Formula & Theory & Remark & Result \\
\hline
P-3m1 Ge2Sb2Te5(0001) on F-43m InP(111)B & r2SCAN+rVV10 & - & work of separation per unit area 0.44 J/m^2; shortest interfacial contact distance 3.15 angstrom; interface dipole (ID) -0.44 eV \\
NbPd3(001) (I4/mmm)/LuN(100) (Fm-3m) junction & r2SCAN+rVV10 & this method failed a lab check: work of separation & work of separation per unit area 2.14 J/m^2 \\
Ag3Sn(100) (Pmmn)/SrZrN2(10-14) (R-3m) junction & r2SCAN+rVV10 & this method failed a lab check: work of separation & work of separation per unit area 0.96 J/m^2 \\
R-3m Bi(0001) on Pmmn Ag3Sn(100) & r2SCAN+rVV10 & - & work of separation per unit area 0.75 J/m^2; shortest interfacial contact distance 2.88 angstrom; work function difference (Bi minus Ag3Sn) -0.42 eV \\